Relaxed structures from a DFT study of an O vacancy near the interface of Al2O3 on As-terminated In0.5Ga0.5As(001)

They can include metastable forms and reference structures, such as a clean host or a free molecule. Learned potentials proposed many of the starting structures, and made any amorphous part.

A periodic cell (Al58As56Ga24H4In24O80, charge +2), relaxed in r2SCAN:
246
Lattice="11.849 0 0 0 11.7451 0 -0.5169 -0.4714 31.2563" pbc="T T T"
As 0.969 0.719 0.08
As 4.476 10.551 0.103
As 7.489 1.797 0.239
As 4.178 4.69 0.161
As 8.191 7.77 0.227
As 10.667 4.863 0.302
H 5.227 5.778 0.338
As 0.69 6.506 0.302
As 9.66 9.719 0.635
In -0.009 2.776 1.433
Ga 2.752 0.005 1.521
In 5.917 8.746 1.491
In 5.752 3.128 1.844
Ga 2.58 5.702 1.77
Ga 9.104 5.986 1.835
In 11.788 8.587 1.794
Ga 8.649 11.623 1.958
As 4.141 7.306 2.956
As 4.152 1.433 3.058
As 10.132 1.471 3.06
As 7.493 4.549 3.139
As 1.552 10.187 3.078
As 1.414 4.137 3.228
As 7.247 10.151 3.285
As 10.223 7.351 3.478
In 11.714 11.651 4.544
Ga 8.739 2.898 4.6
In 5.735 5.896 4.589
Ga 2.854 8.727 4.597
In 5.675 -0.016 4.675
Ga 2.858 2.822 4.687
In 11.764 5.681 4.757
Ga 8.728 8.774 4.798
As 1.451 1.341 6.088
As 7.367 1.424 6.06
As 4.22 4.335 6.081
As 1.513 7.252 6.093
As 4.147 10.186 6.12
As 10.142 10.254 6.131
As 10.074 4.28 6.157
As 7.314 7.286 6.153
Ga 8.735 -0.044 7.571
In 11.704 2.801 7.603
In 5.781 2.857 7.604
Ga 2.833 5.774 7.575
Ga 8.69 5.781 7.601
In 11.715 8.699 7.588
Ga 2.776 11.625 7.611
In 5.744 8.754 7.657
As 4.17 1.355 9.048
As 1.445 4.318 9.028
As 10.073 7.245 9.046
As 10.085 1.364 9.065
As 7.346 4.327 9.089
As 4.157 7.219 9.064
As 1.433 10.163 9.089
As 7.379 10.237 9.054
Ga 2.793 2.834 10.507
Ga 8.728 2.842 10.524
In 11.64 5.73 10.528
Ga 2.784 8.65 10.547
Ga 8.713 8.736 10.539
In 5.773 -0.09 10.581
In 11.663 -0.118 10.556
In 5.71 5.76 10.586
As 1.395 1.413 11.971
As 7.371 1.429 12.023
As 4.13 4.248 12.046
As 10.086 4.234 12.036
As 1.373 7.19 11.997
As 7.324 7.252 11.992
As 4.198 10.085 11.975
As 10.082 10.176 12.042
Ga 2.788 -0.137 13.293
Ga 8.657 5.725 13.407
Ga 8.753 -0.017 13.489
Ga 2.671 5.671 13.477
In -0.196 8.655 13.517
In -0.173 2.798 13.602
In 5.781 2.844 13.572
In 5.756 8.651 13.588
As 4.117 1.25 14.804
As 1.425 10.259 14.807
As 4.016 7.106 14.916
As 9.962 7.141 14.89
As 7.406 10.271 14.902
As 10.121 1.339 15.149
As 1.378 4.25 15.145
As 7.309 4.424 15.061
Ga 2.846 8.845 16.245
Ga 8.771 8.779 16.339
In 5.585 -0.232 16.375
Ga 2.756 2.519 16.431
Ga 8.673 2.917 16.474
In 11.505 5.769 16.506
In -0.095 -0.245 16.623
In 5.51 5.722 16.596
As 0.754 7.961 17.494
As 6.563 7.976 17.552
H 8.382 0.304 17.73
As 2.103 0.577 17.829
As 7.275 1.34 17.76
As 4.522 3.508 17.793
As 10.642 9.451 17.949
As 4.617 9.579 17.868
As 9.948 4.484 18.266
H 1.11 7.683 18.944
Al 2.951 3.927 19.464
O 9.505 -0.28 19.744
O 1.346 4.615 19.798
Al -0.225 3.689 19.896
O 6.803 5.9 19.884
O -0.061 1.891 20.015
Al 8.568 5.689 19.979
Al 6.841 7.832 19.961
Al 1.514 0.978 20.138
Al 7.39 1.702 20.184
O 6.836 9.592 20.308
O 4.454 0.283 20.379
O 8.713 7.46 20.441
Al 10.313 1.007 20.502
O 9.053 2.295 20.53
O 3.75 5.137 20.614
Al 8.258 10.634 20.56
O 2.677 2.462 20.736
O 6.026 2.754 20.721
Al 4.438 1.908 20.777
Al 5.578 10.817 20.821
Al 5.402 5.732 20.933
O 7.078 0.155 21.032
Al 2.063 5.796 21.09
O 5.358 7.498 21.175
O 1.16 -0.191 21.382
O 11.079 3.807 21.628
O 8.686 4.913 21.606
O 0.312 6.339 21.623
O 2.561 7.477 21.551
Al 9.833 8.217 21.66
O -0.318 8.874 21.934
O 9.109 9.832 21.89
Al 9.259 3.266 22.019
Al 4.067 8.332 22.091
O 4.683 10.029 22.223
O 10.425 0.699 22.278
O 6.187 5.086 22.446
O 4.368 2.569 22.538
Al 6.1 3.292 22.471
O 1.907 4.687 22.536
Al 0.974 7.762 22.476
Al 0.651 10.358 22.494
O 7.704 2.525 22.68
Al 2.633 3.096 22.674
Al 0.106 4.945 22.664
Al 7.931 5.883 22.912
O 9.378 7.098 22.992
Al 9.681 10.836 23.23
O 1.868 9.292 23.274
Al 11.333 1.769 23.374
O 1.172 2.348 23.361
O 9.993 2.899 23.682
O 4.052 7.812 23.847
O 5.831 0.644 23.917
O 11.364 10.798 23.858
Al 4.83 10.893 23.864
O 8.368 -0.021 23.984
O 3.395 0.437 24.026
Al 7.406 1.444 24.047
O 7.155 7.087 24.098
O 1.1 7.054 24.162
Al 4.545 1.859 24.447
O 6.026 3.06 24.361
O 8.264 4.833 24.409
O 11.355 5.048 24.357
O 9.047 9.444 24.534
O 6.124 9.792 24.521
O 3.188 3.25 24.639
Al 8.873 7.719 24.586
Al 2.421 8.178 24.604
Al 5.492 7.2 24.682
Al 9.875 4.191 24.878
Al 7.686 10.419 25.009
O -0.144 1.456 25.137
Al 6.635 4.543 25.08
Al 1.459 2.451 25.213
O 5.13 5.477 25.152
Al -0.271 -0.26 25.481
Al 2.735 -0.189 25.545
Al 0.773 5.763 25.486
O 4.078 10.473 25.648
O 7.859 1.663 25.824
Al 3.653 4.607 25.759
O 2.537 5.921 25.936
O 1.234 10.714 25.89
O 9.674 7.106 25.972
O 0.995 3.868 26.19
O 10.008 -0.107 26.329
O 2.39 1.354 26.3
O 4.903 1.715 26.345
O 5.575 7.9 26.259
O 2.3 8.426 26.316
O 9.862 3.415 26.446
Al 5.455 9.672 26.355
Al 9.501 1.627 26.582
O 6.737 4.037 26.744
O 7.109 10.371 26.708
Al 6.505 2.255 26.79
O 0.334 6.64 27.08
Al 10.627 7.692 27.292
O 3.626 3.808 27.396
Al 1.35 9.591 27.359
Al 2.265 6.95 27.494
O 11.34 9.366 27.494
Al 3.531 1.97 27.604
Al 5.333 7.501 27.943
Al 10.555 10.946 27.94
Al 1.165 3.697 27.961
O -0.023 0.306 28.056
O 3.958 6.478 28.214
O 4.812 9.2 28.192
Al 9.755 3.7 28.279
Al 6.844 4.835 28.305
O 8.495 8.505 28.327
Al 7.748 10.046 28.344
O 9.335 1.953 28.37
O 6.719 6.572 28.435
O 2.321 10.854 28.404
O 6.842 2.026 28.483
O 1.94 2.231 28.603
O -0.435 4.163 28.6
O 1.82 5.273 28.649
O 8.54 4.908 28.703
O 1.97 8.34 28.678
O 10.349 6.826 28.83
O 9.071 11.162 28.801
Al 3.696 4.858 28.928
Al 1.331 0.573 29.081
Al 0.007 5.858 29.075
Al 8.506 6.883 29.056
Al 3.264 9.491 29.144
Al 8.055 0.877 29.236
O 4.421 1.324 29.153
O 5.482 4.198 29.21
O 6.694 11.146 29.214
Al 5.644 2.518 29.754
Al 5.316 -0.055 30.142
H 9.483 9.584 30.469

A periodic cell (Al58As56Ga24H4In24O80, charge +2), relaxed in r2SCAN:
246
Lattice="11.849 0 0 0 11.7451 0 -0.5169 -0.4714 31.2563" pbc="T T T"
As 1.002 0.765 0.143
As 4.485 10.559 0.093
As 7.506 1.821 0.247
As 4.19 4.718 0.181
As 8.195 7.776 0.237
As 10.683 4.888 0.316
H 5.236 5.81 0.346
As 0.696 6.539 0.311
As 9.662 9.734 0.634
Ga 2.791 0.021 1.55
In 0.031 2.828 1.466
In 5.93 8.778 1.496
Ga 2.597 5.74 1.785
Ga 9.116 6.009 1.847
In 11.796 8.622 1.801
In 5.77 3.154 1.858
Ga 8.666 11.649 1.962
As 4.161 7.336 2.97
As 4.182 1.455 3.08
As 10.154 1.496 3.064
As 1.571 10.204 3.093
As 7.512 4.571 3.154
As 1.44 4.183 3.258
As 7.266 10.175 3.292
As 10.238 7.376 3.486
In 11.73 11.673 4.55
Ga 8.759 2.915 4.608
In 5.75 5.918 4.598
Ga 2.87 8.745 4.611
In 5.7 0.003 4.692
Ga 2.878 2.844 4.701
In -0.073 5.714 4.778
Ga 8.743 8.796 4.806
As 1.467 1.361 6.096
As 7.389 1.444 6.074
As 4.239 4.355 6.094
As 1.531 7.275 6.112
As 4.164 10.206 6.132
As 10.159 10.275 6.139
As 10.089 4.3 6.166
As 7.33 7.307 6.162
Ga 2.791 -0.102 7.619
Ga 8.753 -0.027 7.581
In 11.719 2.819 7.61
In 5.798 2.874 7.613
Ga 2.848 5.791 7.586
Ga 8.702 5.799 7.609
In -0.12 8.722 7.599
In 5.759 8.771 7.666
As 1.46 4.333 9.036
As 4.185 1.372 9.055
As 10.101 1.382 9.074
As 7.361 4.344 9.099
As 4.172 7.235 9.073
As 10.087 7.262 9.053
As 1.448 10.183 9.098
As 7.395 10.253 9.062
Ga 2.806 2.848 10.513
Ga 8.742 2.856 10.531
In 11.651 5.743 10.532
Ga 8.726 8.749 10.546
In -0.174 -0.103 10.565
In 5.786 -0.077 10.586
In 5.723 5.773 10.594
Ga 2.796 8.664 10.552
As 1.408 1.426 11.978
As 7.384 1.441 12.027
As 10.098 4.248 12.042
As 1.384 7.202 12
As 7.337 7.264 11.998
As 4.211 10.097 11.979
As 10.094 10.188 12.048
As 4.142 4.261 12.053
Ga 2.798 -0.128 13.296
Ga 8.667 5.735 13.413
Ga 8.762 -0.008 13.493
Ga 2.679 5.682 13.479
In -0.187 8.662 13.521
In -0.163 2.809 13.605
In 5.792 2.854 13.575
In 5.766 8.66 13.592
As 4.128 1.258 14.804
As 1.435 10.266 14.808
As 4.024 7.116 14.919
As 9.972 7.149 14.897
As 7.415 10.278 14.905
As 10.13 1.348 15.15
As 1.387 4.261 15.148
As 7.319 4.432 15.065
Ga 2.852 8.852 16.249
Ga 8.779 8.786 16.343
In 5.591 -0.228 16.374
Ga 2.764 2.527 16.425
Ga 8.68 2.92 16.475
In 11.513 5.774 16.513
In -0.088 -0.239 16.619
In 5.515 5.727 16.595
As 0.762 7.967 17.5
As 6.568 7.978 17.553
H 8.393 0.3 17.721
As 2.111 0.583 17.82
As 7.286 1.337 17.755
As 4.53 3.51 17.79
As 4.625 9.584 17.87
As 10.651 9.459 17.951
As 9.951 4.482 18.267
H 1.119 7.692 18.95
Al 2.948 3.917 19.454
O 9.499 -0.294 19.754
O 1.34 4.603 19.792
Al -0.229 3.677 19.897
O 6.795 5.89 19.885
O -0.065 1.88 20.005
Al 8.562 5.677 19.974
Al 6.831 7.817 19.962
Al 1.513 0.971 20.126
Al 7.39 1.685 20.179
O 6.825 9.574 20.311
O 4.443 0.272 20.368
O 8.706 7.448 20.433
Al 10.31 0.998 20.499
O 9.05 2.285 20.528
O 3.743 5.128 20.602
Al 8.244 10.617 20.556
O 2.68 2.459 20.726
O 6.027 2.738 20.712
Al 4.439 1.897 20.764
Al 5.561 10.8 20.811
Al 5.392 5.716 20.931
O 7.066 0.138 21.027
Al 2.056 5.791 21.078
O 5.347 7.482 21.181
O 1.144 -0.204 21.36
O 2.547 7.471 21.535
O 11.087 3.771 21.642
O 8.68 4.893 21.596
O 0.303 6.319 21.62
Al 9.822 8.199 21.657
O -0.326 8.847 21.908
O 9.093 9.818 21.893
Al 9.246 3.249 22.026
Al 4.049 8.319 22.093
O 4.662 10.018 22.212
O 10.421 0.709 22.281
O 6.175 5.057 22.438
O 4.373 2.549 22.532
Al 6.1 3.263 22.466
O 1.922 4.695 22.531
Al 0.968 7.742 22.476
Al 0.64 10.332 22.458
O 7.699 2.488 22.679
Al 2.652 3.107 22.657
Al 0.116 4.926 22.665
Al 7.91 5.859 22.898
O 9.353 7.08 22.982
Al 9.67 10.843 23.206
Al 11.339 1.819 23.336
O 1.185 2.372 23.326
O 1.848 9.282 23.262
O 9.978 2.908 23.693
O 4.02 7.805 23.849
O 11.341 10.746 23.82
O 5.831 0.614 23.937
Al 4.813 10.872 23.859
O 8.38 -0.035 24.016
O 3.392 0.432 24.04
Al 7.399 1.429 24.066
O 7.123 7.058 24.078
O 1.1 7.042 24.162
O 6.03 3.028 24.363
O 8.242 4.809 24.39
O 11.367 5.03 24.354
Al 4.542 1.842 24.458
O 6.111 9.751 24.49
O 3.198 3.252 24.634
Al 8.836 7.68 24.578
Al 2.389 8.201 24.628
O 9.031 9.406 24.564
Al 5.459 7.171 24.666
Al 9.864 4.215 24.886
Al 7.659 10.382 24.987
O -0.112 1.448 25.077
Al 6.619 4.527 25.071
O 5.109 5.448 25.147
Al 1.477 2.449 25.181
Al -0.263 -0.268 25.391
Al 0.805 5.733 25.476
Al 2.751 -0.192 25.577
O 4.074 10.436 25.615
Al 3.63 4.601 25.781
O 7.848 1.635 25.851
O 9.607 6.951 25.933
O 1.223 10.764 25.888
O 2.554 5.952 25.954
O 1.017 3.866 26.173
O 5.556 7.866 26.241
O 2.391 1.37 26.284
O 2.221 8.491 26.332
Al 5.447 9.64 26.332
O 10.148 -0.032 26.409
O 4.89 1.708 26.369
O 9.848 3.412 26.45
Al 9.481 1.637 26.599
O 6.724 4.026 26.735
O 7.084 10.371 26.684
Al 6.492 2.247 26.807
O 0.342 6.583 27.062
Al 10.635 7.552 27.187
O 11.214 9.22 27.276
O 3.557 3.794 27.43
Al 1.225 9.757 27.449
Al 2.23 7.05 27.483
Al 3.503 1.937 27.628
Al 5.338 7.478 27.931
Al 10.495 10.744 27.904
Al 1.183 3.693 27.955
O 3.912 6.528 28.24
O 4.881 9.189 28.176
Al 9.754 3.696 28.289
Al 6.842 4.809 28.3
Al 7.665 10.056 28.343
O 2.625 11.002 28.343
O 0.212 11.274 28.318
O 9.382 1.933 28.39
O 6.711 6.54 28.419
O 8.386 8.514 28.375
O 6.867 2.075 28.502
O 1.84 2.148 28.572
O -0.433 4.142 28.592
O 8.526 4.876 28.725
O 1.798 5.263 28.691
O 1.937 8.477 28.685
O 9.036 11.147 28.749
O 10.321 6.798 28.781
Al 3.662 4.893 28.941
Al -0.013 5.831 29.096
Al 8.482 6.884 29.053
Al 3.336 9.54 29.084
Al 1.436 0.467 29.157
Al 8.055 0.877 29.236
O 4.416 1.389 29.193
O 5.453 4.223 29.198
O 6.662 11.209 29.199
Al 5.652 2.562 29.773
Al 5.299 -0.006 30.164
H 9.48 9.597 30.467

A periodic cell (Al58As56Ga24H4In24O80, charge +1, net moment 1 μB), relaxed in r2SCAN:
246
Lattice="11.849 0 0 0 11.7451 0 -0.5169 -0.4714 31.2563" pbc="T T T"
As 4.505 10.56 0.081
As 1.026 0.768 0.155
As 4.135 4.745 0.165
As 8.2 7.707 0.232
As 7.535 1.746 0.286
As 10.686 4.863 0.347
H 5.194 5.825 0.327
As 0.695 6.525 0.408
As 9.67 9.668 0.626
In 0.025 2.802 1.513
In 5.968 8.781 1.499
Ga 2.824 0.026 1.552
In 5.816 3.177 1.751
Ga 2.614 5.747 1.829
In 11.791 8.649 1.814
Ga 8.652 11.666 1.814
Ga 9.116 5.99 1.864
As 4.236 1.481 3.049
As 4.19 7.345 2.985
As 10.162 1.452 3.079
As 1.6 10.206 3.101
As 7.522 4.545 3.156
As 1.459 4.171 3.278
As 7.338 10.17 3.271
As 10.251 7.365 3.496
In 11.755 -0.065 4.549
In 5.747 -0.011 4.64
Ga 8.795 2.892 4.6
In 5.778 5.912 4.596
Ga 2.899 8.753 4.619
Ga 2.916 2.831 4.694
In -0.06 5.709 4.783
Ga 8.75 8.787 4.804
As 1.505 1.35 6.102
As 7.408 1.431 6.071
As 4.263 4.352 6.097
As 1.551 7.273 6.114
As 4.202 10.224 6.126
As 10.182 10.268 6.136
As 10.104 4.295 6.176
As 7.355 7.292 6.176
Ga 2.827 -0.1 7.62
Ga 8.776 -0.033 7.571
In -0.102 2.813 7.596
In 5.824 2.866 7.605
Ga 2.869 5.789 7.583
Ga 8.725 5.792 7.618
In -0.101 8.721 7.594
In 5.781 8.771 7.653
As 1.479 4.329 9.038
As 4.211 1.376 9.067
As 10.124 1.38 9.071
As 7.38 4.335 9.107
As 4.193 7.239 9.072
As 10.108 7.264 9.06
As 1.473 10.18 9.097
As 7.417 10.248 9.063
Ga 2.826 2.85 10.514
Ga 8.763 2.851 10.53
In 11.672 5.742 10.528
Ga 2.815 8.664 10.549
Ga 8.747 8.752 10.545
In -0.152 -0.105 10.556
In 5.81 -0.079 10.582
In 5.741 5.773 10.586
As 1.424 1.427 11.979
As 7.405 1.439 12.034
As 10.116 4.249 12.044
As 1.402 7.201 12.003
As 7.353 7.264 11.998
As 4.229 10.1 11.981
As 4.158 4.267 12.057
As 10.113 10.194 12.051
Ga 2.814 -0.126 13.294
Ga 8.683 5.738 13.41
Ga 8.782 -0.005 13.495
Ga 2.695 5.686 13.481
In -0.17 8.665 13.516
In -0.148 2.81 13.604
In 5.808 2.856 13.57
In 5.782 8.662 13.588
As 4.142 1.262 14.805
As 1.449 10.27 14.81
As 4.037 7.121 14.922
As 9.986 7.155 14.896
As 7.431 10.281 14.906
As 7.331 4.436 15.066
As 10.143 1.356 15.157
As 1.4 4.264 15.153
Ga 2.865 8.858 16.249
Ga 8.794 8.792 16.344
In 5.607 -0.224 16.371
Ga 2.777 2.53 16.427
Ga 8.691 2.929 16.477
In 11.523 5.78 16.511
In -0.075 -0.234 16.619
In 5.529 5.733 16.595
As 0.773 7.973 17.502
As 6.579 7.987 17.554
H 8.398 0.313 17.731
As 2.118 0.591 17.828
As 7.291 1.349 17.759
As 4.539 3.519 17.794
As 4.636 9.592 17.87
As 10.664 9.465 17.954
As 9.951 4.501 18.268
H 1.131 7.698 18.952
Al 2.95 3.929 19.451
O 9.503 -0.276 19.755
O 1.343 4.617 19.779
Al -0.229 3.695 19.892
O 6.798 5.908 19.885
O -0.066 1.898 20.003
Al 8.564 5.697 19.979
Al 6.833 7.837 19.964
Al 1.512 0.99 20.13
Al 7.39 1.704 20.183
O 6.827 9.596 20.311
O 4.45 0.294 20.369
O 8.707 7.469 20.437
Al 10.311 1.016 20.504
O 9.049 2.302 20.531
O 3.744 5.147 20.593
Al 8.247 10.638 20.558
O 2.679 2.475 20.721
O 6.029 2.756 20.715
Al 4.438 1.918 20.767
Al 5.565 10.822 20.818
Al 5.392 5.737 20.928
O 7.07 0.158 21.031
Al 2.057 5.811 21.062
O 5.348 7.504 21.175
O 1.14 -0.182 21.364
O 2.552 7.495 21.511
O 11.082 3.797 21.631
O 8.678 4.913 21.601
O 0.304 6.344 21.591
Al 9.819 8.222 21.665
O -0.33 8.872 21.903
O 9.09 9.841 21.896
Al 9.243 3.268 22.028
Al 4.049 8.342 22.087
O 4.661 10.042 22.214
O 10.42 0.726 22.283
O 6.172 5.078 22.433
Al 0.974 7.77 22.447
O 4.369 2.574 22.527
Al 6.098 3.284 22.469
O 1.916 4.717 22.516
Al 0.635 10.357 22.467
Al 0.109 4.958 22.647
O 7.697 2.507 22.685
Al 2.65 3.132 22.666
Al 7.907 5.879 22.905
O 9.35 7.103 22.989
O 1.853 9.302 23.248
Al 9.659 10.857 23.222
Al 11.337 1.833 23.341
O 1.179 2.397 23.324
O 9.978 2.926 23.69
O 4.019 7.818 23.835
O 11.335 10.764 23.828
O 5.822 0.642 23.945
Al 4.808 10.898 23.869
O 8.376 -0.002 24.029
O 3.385 0.46 24.049
Al 7.385 1.46 24.085
O 1.104 7.056 24.114
O 7.116 7.081 24.072
O 11.349 5.062 24.328
O 6.027 3.05 24.358
O 8.238 4.827 24.393
Al 4.537 1.868 24.475
O 6.109 9.78 24.488
O 3.193 3.278 24.627
Al 8.825 7.706 24.586
Al 2.386 8.206 24.617
O 9.024 9.434 24.55
Al 5.452 7.183 24.663
Al 9.864 4.231 24.886
Al 7.654 10.408 24.994
O -0.112 1.464 25.075
Al 6.619 4.538 25.084
O 5.11 5.462 25.149
Al 1.469 2.471 25.181
Al -0.273 -0.247 25.404
Al 0.8 5.764 25.435
Al 2.749 -0.166 25.593
O 4.083 10.476 25.622
Al 3.617 4.629 25.778
O 7.818 1.648 25.88
O 2.55 5.984 25.914
O 1.218 10.793 25.887
O 9.571 6.989 25.956
O 0.995 3.897 26.151
O 5.544 7.888 26.23
O 2.387 1.401 26.286
O 2.224 8.526 26.312
Al 5.444 9.66 26.34
O 10.135 -0.01 26.417
O 4.879 1.76 26.385
O 9.839 3.424 26.447
Al 9.456 1.651 26.617
O 6.727 4.042 26.742
O 7.091 10.369 26.686
Al 6.479 2.271 26.865
O 0.342 6.647 26.947
Al 10.656 7.558 27.186
O 11.2 9.246 27.282
O 3.485 3.834 27.429
Al 1.212 9.787 27.447
Al 2.178 7.077 27.463
Al 3.481 1.974 27.648
Al 1.175 3.74 27.935
Al 5.317 7.496 27.921
Al 10.482 10.764 27.922
O 3.875 6.566 28.214
O 4.871 9.21 28.165
Al 9.739 3.716 28.29
Al 6.824 4.834 28.308
O 2.616 11.033 28.334
O 0.202 11.308 28.313
O 9.355 1.959 28.396
O 6.701 6.568 28.395
O 8.382 8.537 28.412
Al 7.661 10.08 28.359
O 6.845 2.144 28.567
O 1.812 2.183 28.568
O -0.446 4.149 28.601
O 8.518 4.906 28.719
O 1.742 5.334 28.681
O 1.915 8.514 28.668
O 10.348 6.801 28.786
O 9.025 11.177 28.765
Al 3.626 4.947 28.939
Al 8.482 6.894 29.053
Al 3.325 9.565 29.076
Al 1.425 0.497 29.162
O 4.4 1.43 29.201
O 5.394 4.283 29.154
O 6.636 11.256 29.156
Al 8.031 0.909 29.264
Al -0.055 5.794 29.252
Al 5.593 2.647 29.842
Al 5.294 0.034 30.159
H 9.537 9.464 30.454

A periodic cell (Al58As56Ga24H4In24O80, charge +1, net moment 1 μB), relaxed in r2SCAN:
246
Lattice="11.849 0 0 0 11.7451 0 -0.5169 -0.4714 31.2563" pbc="T T T"
As 4.059 4.778 0.111
As 4.59 10.543 0.12
As 1.043 0.749 0.192
H 5.222 5.73 0.333
As 8.258 7.707 0.293
As 10.729 4.835 0.385
As 8.535 1.925 0.456
As 0.712 6.541 0.464
As 9.757 9.653 0.637
In 6.121 2.816 1.405
In 6.045 8.789 1.541
Ga 2.882 -0.015 1.561
In 0.032 2.763 1.565
Ga 2.663 5.755 1.843
Ga 8.833 11.688 1.837
Ga 9.134 5.916 1.907
In 11.816 8.625 1.904
As 4.363 1.465 2.964
As 4.273 7.319 2.998
As 7.512 4.382 3.051
As 1.671 10.168 3.129
As 10.325 1.372 3.236
As 1.528 4.154 3.276
As 7.448 10.206 3.262
As 10.277 7.297 3.531
In 5.86 5.808 4.534
In 5.8 -0.022 4.619
Ga 3.041 2.816 4.636
Ga 8.847 2.855 4.592
Ga 2.98 8.713 4.63
In 0.05 11.609 4.67
In 0.01 5.665 4.802
Ga 8.812 8.773 4.806
As 1.643 1.352 6.118
As 7.462 1.398 6.076
As 4.334 4.325 6.096
As 1.613 7.246 6.124
As 7.402 7.242 6.131
As 4.28 10.198 6.124
As 10.153 4.257 6.176
As 10.243 10.217 6.178
Ga 8.825 -0.065 7.578
In -0.037 2.777 7.582
In 5.883 2.834 7.606
Ga 2.927 5.755 7.579
Ga 8.778 5.771 7.601
In -0.04 8.673 7.621
In 5.843 8.716 7.632
Ga 2.918 11.621 7.633
As 1.53 4.299 9.038
As 4.28 1.353 9.089
As 10.181 1.354 9.067
As 7.433 4.317 9.101
As 4.244 7.21 9.071
As 10.154 7.224 9.073
As 1.535 10.16 9.098
As 7.462 10.205 9.058
Ga 2.872 2.822 10.517
Ga 8.815 2.83 10.522
In -0.13 5.704 10.532
Ga 2.866 8.638 10.548
Ga 8.792 8.721 10.546
In -0.102 -0.133 10.553
In 5.868 -0.119 10.588
In 5.789 5.744 10.584
As 1.463 1.403 11.984
As 7.452 1.417 12.031
As 1.443 7.179 12.002
As 7.392 7.24 12.002
As 4.271 10.076 11.99
As 4.197 4.247 12.059
As 10.155 4.223 12.053
As 10.155 10.172 12.05
Ga 2.85 -0.15 13.297
Ga 8.719 5.716 13.412
Ga 8.823 -0.026 13.495
Ga 2.73 5.664 13.483
In -0.132 8.641 13.514
In -0.112 2.783 13.609
In 5.842 2.829 13.564
In 5.819 8.635 13.592
As 4.17 1.244 14.81
As 1.477 10.252 14.814
As 4.066 7.103 14.929
As 10.018 7.138 14.898
As 7.465 10.263 14.906
As 7.355 4.417 15.064
As 10.171 1.339 15.166
As 1.428 4.244 15.159
Ga 2.888 8.839 16.252
Ga 8.827 8.777 16.345
In 5.637 -0.244 16.365
Ga 2.799 2.508 16.431
Ga 8.71 2.915 16.477
In 11.546 5.761 16.516
In 5.556 5.714 16.599
In -0.052 11.491 16.622
As 0.797 7.955 17.509
As 6.6 7.978 17.552
H 8.415 0.306 17.748
As 2.129 0.578 17.844
As 7.305 1.339 17.759
As 4.551 3.502 17.81
As 4.655 9.584 17.872
As 10.689 9.448 17.963
As 9.943 4.505 18.274
H 1.157 7.681 18.959
Al 2.937 3.929 19.437
O 9.498 -0.289 19.771
O 1.328 4.612 19.766
Al -0.245 3.69 19.89
O 6.791 5.912 19.887
O -0.082 1.892 20.008
Al 8.556 5.705 19.988
Al 6.823 7.842 19.959
Al 1.499 0.988 20.137
Al 7.375 1.707 20.179
O 6.814 9.599 20.315
O 4.431 0.307 20.381
O 8.691 7.479 20.446
Al 10.296 1.012 20.513
O 9.032 2.299 20.544
O 3.726 5.158 20.578
Al 8.229 10.644 20.569
O 2.664 2.486 20.725
O 6.026 2.766 20.719
Al 4.429 1.937 20.758
Al 5.546 10.826 20.805
Al 5.376 5.743 20.917
O 7.05 0.164 21.031
Al 2.039 5.822 21.035
O 5.33 7.51 21.163
O 1.114 -0.172 21.384
O 0.278 6.355 21.545
O 2.533 7.511 21.489
O 11.069 3.788 21.637
O 8.665 4.925 21.617
Al 9.781 8.239 21.68
O 11.482 8.888 21.895
O 9.051 9.857 21.927
Al 9.215 3.272 22.036
Al 4.035 8.349 22.073
O 4.648 10.049 22.214
O 10.404 0.726 22.296
O 6.149 5.092 22.427
Al 0.945 7.783 22.399
O 4.356 2.6 22.526
Al 6.086 3.299 22.472
O 1.896 4.743 22.499
Al 0.589 10.366 22.478
Al 2.634 3.156 22.634
Al 0.086 4.983 22.625
O 7.677 2.514 22.704
Al 7.869 5.888 22.914
O 9.307 7.128 23.006
O 1.816 9.307 23.243
Al 11.324 1.87 23.313
O 1.168 2.432 23.302
Al 9.617 10.877 23.252
O 9.949 2.933 23.696
O 3.993 7.819 23.825
O 11.293 10.752 23.857
Al 4.787 10.922 23.859
O 3.37 0.484 24.018
O 5.803 0.66 23.974
O 1.069 7.042 24.049
O 8.365 0.041 24.092
Al 7.354 1.5 24.134
O 7.068 7.103 24.068
O 11.296 5.082 24.298
O 6.01 3.071 24.362
O 8.198 4.84 24.406
Al 4.522 1.902 24.48
O 6.07 9.808 24.511
O 3.172 3.303 24.63
Al 8.754 7.735 24.593
Al 2.349 8.173 24.578
O 8.967 9.462 24.58
Al 5.417 7.194 24.677
Al 9.827 4.24 24.884
O -0.107 1.477 25.032
Al 7.609 10.448 25.035
Al 6.596 4.539 25.127
Al 1.443 2.505 25.157
O 5.09 5.476 25.172
Al -0.298 -0.209 25.405
Al 0.748 5.782 25.386
Al 2.704 -0.139 25.532
O 4.028 10.506 25.638
Al 3.581 4.664 25.769
O 2.502 6.012 25.87
O 1.192 10.808 25.904
O 7.759 1.657 25.952
O 9.447 7.003 25.98
O 0.946 3.926 26.126
O 5.487 7.914 26.243
O 2.356 1.415 26.261
O 2.129 8.505 26.267
Al 5.392 9.682 26.339
O 4.849 1.824 26.402
O 10.196 0.069 26.51
O 9.8 3.448 26.453
Al 9.407 1.682 26.662
O 7.018 10.41 26.721
O 6.701 4.051 26.786
O 0.263 6.705 26.843
Al 6.442 2.287 26.98
Al 10.571 7.543 27.174
O 11.074 9.259 27.263
Al 1.04 9.628 27.309
O 3.404 3.916 27.429
Al 2.097 7.037 27.444
Al 3.41 2.083 27.601
Al 1.111 3.801 27.919
Al 5.277 7.529 27.941
Al 10.512 10.823 28.01
O 3.805 6.628 28.208
O 4.794 9.244 28.19
Al 9.687 3.747 28.312
O 0.367 11.163 28.342
O 9.317 1.997 28.414
Al 6.783 4.848 28.355
O 6.641 6.583 28.427
Al 7.569 10.162 28.415
O 1.737 2.217 28.533
O 8.233 8.593 28.502
O 11.351 4.187 28.608
O 1.642 5.44 28.625
O 1.821 8.577 28.611
O 6.812 2.225 28.703
O 3.006 11.24 28.741
O 8.477 4.941 28.758
O 10.298 6.841 28.798
O 8.979 11.206 28.774
Al 3.571 5.02 28.978
O 4.339 1.599 29.116
Al 8.411 6.944 29.101
O 6.483 -0.359 29.161
Al 1.47 0.528 29.239
O 5.332 4.329 29.17
Al 3.237 9.472 29.183
Al 8.011 0.953 29.369
Al -0.151 5.799 29.355
Al 4.745 -0.109 29.55
Al 5.49 2.71 29.927
H 9.648 9.418 30.464
